Crystal  System  Method  Remark  Result
2×1 reconstruction of Si(100) with one NH2 and one H coadsorbed on each dimer and NH2 at the same end of every dimer in a row  reaction NH2* + BuSH → SBu* + NH3 (BuSH = butanethiol), 1.18 nm² supercell, gas pressure 10 Pa  transition-state theory on r²SCAN+rVV10  this method missed its lab check on sticking probabilities  log10 of the net rate per site in s⁻¹ at 150 °C, for this reaction in the absence of competing ones -3.5; log10 of the net rate per site in s⁻¹ at 250 °C, for this reaction in the absence of competing ones -3.3; log10 of the net rate per site in s⁻¹ at 350 °C, for this reaction in the absence of competing ones -3.1; log10 of the net rate per site in s⁻¹ at 450 °C, for this reaction in the absence of competing ones -3.0
clean W(110)  reaction Hf(NMe2)4 → C8H23HfN4* + H* (by C-H scission; Hf(NMe2)4 = tetrakis(dimethylamido)hafnium) at a full inhibitor layer of aniline (bound by aniline → C6H6N* + ½ H2; 2.0 per nm²), less one molecule per cell,, 1.48 nm² supercell, gas pressure 10 Pa  transition-state theory on rev-vdW-DF2//r²SCAN+rVV10  not checked against measurements; an unconfirmed saddle; with estimated vibrations  log10 of the net rate per site in s⁻¹ at 150 °C, for this reaction in the absence of competing ones 4.1; log10 of the net rate per site in s⁻¹ at 250 °C, for this reaction in the absence of competing ones 4.1; log10 of the net rate per site in s⁻¹ at 350 °C, for this reaction in the absence of competing ones 4.0
bare TiN(100) surface  reaction BuCN → C5H8N* + H* (by C-H scission, on the surface's metal atoms; BuCN = pentanenitrile), 1.16 nm² supercell, gas pressure 10 Pa  transition-state theory on rev-vdW-DF2//r²SCAN+rVV10  this method missed its lab check on sticking probabilities; assumes that the H is carried off  log10 of the net rate per site in s⁻¹ at 150 °C, for this reaction in the absence of competing ones -5.6; log10 of the net rate per site in s⁻¹ at 250 °C, for this reaction in the absence of competing ones -4.7; log10 of the net rate per site in s⁻¹ at 350 °C, for this reaction in the absence of competing ones -4.0; log10 of the net rate per site in s⁻¹ at 450 °C, for this reaction in the absence of competing ones -3.5
a-SiO2 with an OH site density of 4.1 sites/nm²  reaction C2H5O* → C2H4 + OH* at a full inhibitor layer of ethanol (bound by EtOH + OH* → C2H5O* + H2O; 3.4 per nm²), slab cell with a surface area of 1.45 nm²  transition-state theory on HSE06-D3(BJ)//r²SCAN+rVV10  r2SCAN+rVV10 missed its lab check on layers' densities and losses; one patch of a glass that a learned potential made; the slab has a lower form; with estimated vibrations  log10 of the net rate per site in s⁻¹ at 150 °C, for this reaction in the absence of competing ones -17.9; log10 of the net rate per site in s⁻¹ at 250 °C, for this reaction in the absence of competing ones -12.1; log10 of the net rate per site in s⁻¹ at 350 °C, for this reaction in the absence of competing ones -8.1; log10 of the net rate per site in s⁻¹ at 450 °C, for this reaction in the absence of competing ones -5.2
Cu2O(100) with 5.6 bridging OH/nm² (model of native copper oxide)  reaction O-[C4H12NSi]* + Ru(EtCp)2 → O-Ru(EtCp)* + [C4H12NSi]EtCp (Ru(EtCp)2 = bis(ethylcyclopentadienyl)ruthenium) at a full inhibitor layer of bis(dimethylamino)dimethylsilane (bound by SiMe2(NMe2)2 + H* → SiC4H12N* + C2H7N; 1.4 per nm²), less one molecule per cell,, 1.43 nm² supercell, gas pressure 10 Pa  transition-state theory on rev-vdW-DF2//r²SCAN+rVV10  not checked against measurements; from a constrained structure, not a true saddle; the final products' energy is unknown; with estimated vibrations  log10 of the net rate per site in s⁻¹ at 150 °C, for this reaction in the absence of competing ones -43.3; log10 of the net rate per site in s⁻¹ at 250 °C, for this reaction in the absence of competing ones -35.2; log10 of the net rate per site in s⁻¹ at 350 °C, for this reaction in the absence of competing ones -29.7
amorphous HfO2 with 6.7 OH per nm²  reaction O-H* + HfCl4 → O-HfCl3* + HCl at a full inhibitor layer of ethanethiol (bound by EtSH + OH* → C2H5S* + H2O; 3.3 per nm²), less one molecule per cell,, 1.19 nm² cell, gas at 10 Pa  transition-state theory on HSE06-D3(BJ)//r²SCAN+rVV10  not checked against measurements; one patch of a glass that a learned potential made; with estimated vibrations  log10 of the net rate per site in s⁻¹ at 150 °C, for this reaction in the absence of competing ones -6.3; log10 of the net rate per site in s⁻¹ at 250 °C, for this reaction in the absence of competing ones -2.6; log10 of the net rate per site in s⁻¹ at 350 °C, for this reaction in the absence of competing ones -0.1
amorphous Si3N4 with 4.3 NH2 and 4.3 NH per nm²  reaction N-H* + RuCp2 → N-Ru(C5H5)* + CpH (RuCp2 = bis(cyclopentadienyl)ruthenium) at a full inhibitor layer of acetylacetone (enol) (bound by Hacac + NH2* → C5H7O2* + NH3; 3.4 per nm²), 1.16 nm² cell, gas at 10 Pa  transition-state theory on optB88-vdW//r²SCAN+rVV10  not checked against measurements; from a constrained structure, not a true saddle; its edge-sharing tetrahedra may be unusually reactive; one patch of a glass that a learned potential made; the final products' energy is unknown; the slab has a lower form; with estimated vibrations  log10 of the net rate per site in s⁻¹ at 150 °C, for this reaction in the absence of competing ones -65.4; log10 of the net rate per site in s⁻¹ at 250 °C, for this reaction in the absence of competing ones -53.0; log10 of the net rate per site in s⁻¹ at 350 °C, for this reaction in the absence of competing ones -44.6
a-Al2O3 with an OH site density of 7.2 sites/nm²  reaction Mo(CO)6 → Mo(CO)5* + CO at a full inhibitor layer of butylphosphonic acid (bound by BuPO3H2 + OH* → PC4H10O3* + H2O; 5.4 per nm²), 1.11 nm² supercell, gas pressure 10 Pa  transition-state theory on optB88-vdW//r²SCAN+rVV10  not checked against measurements; a structure isn't fully relaxed; from a constrained structure, not a true saddle; one patch of a glass that a learned potential made; the final products' energy is unknown; the reference layer relaxed to a lower form; the slab has a lower form; with estimated vibrations  log10 of the net rate per site in s⁻¹ at 150 °C, for this reaction in the absence of competing ones -142.9; log10 of the net rate per site in s⁻¹ at 250 °C, for this reaction in the absence of competing ones -115.7; log10 of the net rate per site in s⁻¹ at 350 °C, for this reaction in the absence of competing ones -97.1
amorphous TiO2 with 4.1 OH per nm²  reaction C2H3O2* + H2O → AcOH + OH* at a full inhibitor layer of acetic acid (bound by AcOH + OH* → C2H3O2* + H2O; 4.1 per nm²), 1.46 nm² cell, gas at 10 Pa  transition-state theory on r²SCAN+rVV10  this method missed its lab check on layers' densities and losses; includes a rearrangement of the surface; one patch of a glass that a learned potential made; the loss may only thin the layer  log10 of the net rate per site in s⁻¹ at 150 °C, for this reaction in the absence of competing ones -0.3; log10 of the net rate per site in s⁻¹ at 250 °C, for this reaction in the absence of competing ones 0.9; log10 of the net rate per site in s⁻¹ at 350 °C, for this reaction in the absence of competing ones 1.8; log10 of the net rate per site in s⁻¹ at 450 °C, for this reaction in the absence of competing ones 2.4
amorphous WO3 with 4.1 OH per nm² (a model of tungsten's native oxide)  reaction O-H* + Ru(tmm)(CO)3 → O-Ru(CO)3(tmm·H)* (Ru(tmm)(CO)3 = tricarbonyl(trimethylenemethane)ruthenium) at a full inhibitor layer of acetic acid (bound by AcOH + OH* → C2H3O2* + H2O; 3.4 per nm²), 1.46 nm² cell, gas at 10 Pa  transition-state theory on HSE06-D3(BJ)//r²SCAN+rVV10  not checked against measurements; an unconfirmed saddle; one patch of a glass that a learned potential made; the product can fall back, so it assumes a further step that takes 1 s; with estimated vibrations  log10 of the net rate per site in s⁻¹ at 150 °C, for this reaction in the absence of competing ones -20.9; log10 of the net rate per site in s⁻¹ at 250 °C, for this reaction in the absence of competing ones -19.6; log10 of the net rate per site in s⁻¹ at 350 °C, for this reaction in the absence of competing ones -18.7
clean Ru(0001)  reaction [C2H3O2]* + MoO2Cl2 → Cl* + [C2H3O2]MoO2Cl* at a full inhibitor layer of acetic acid (bound by AcOH → C2H3O2* + ½ H2; 7.6 per nm²), less one molecule per cell,, 1.57 nm² supercell, gas pressure 10 Pa  transition-state theory on rev-vdW-DF2//r²SCAN+rVV10  not checked against measurements; from a constrained structure, not a true saddle; the adsorbed precursor is ionized, so this holds only at about one per cell; the product can fall back, so it assumes a further step that takes 1 s; the top may be a constrained point on the way into the layer; with estimated vibrations  log10 of the net rate per site in s⁻¹ at 250 °C, for this reaction in the absence of competing ones -8.5; log10 of the net rate per site in s⁻¹ at 400 °C, for this reaction in the absence of competing ones -9.7; log10 of the net rate per site in s⁻¹ at 550 °C, for this reaction in the absence of competing ones -10.3
amorphous Ta2O5 with 4.7 OH per nm²  reaction [C2H3O2]H* + Hf(NMe2)4 → [C2H3O2]Hf(NMe2)3* + HNMe2 (Hf(NMe2)4 = tetrakis(dimethylamido)hafnium) at a full inhibitor layer of acetic acid (bound by AcOH + OH* → C2H3O2* + H2O; 3.9 per nm²), 1.27 nm² cell, gas at 10 Pa  transition-state theory on HSE06-D3(BJ)//r²SCAN+rVV10  not checked against measurements; an upper limit; one patch of a glass that a learned potential made; the slab has a lower form; with estimated vibrations  log10 of the net rate per site in s⁻¹ at 150 °C, for this reaction in the absence of competing ones 4.1; log10 of the net rate per site in s⁻¹ at 250 °C, for this reaction in the absence of competing ones 4.1; log10 of the net rate per site in s⁻¹ at 350 °C, for this reaction in the absence of competing ones 4.0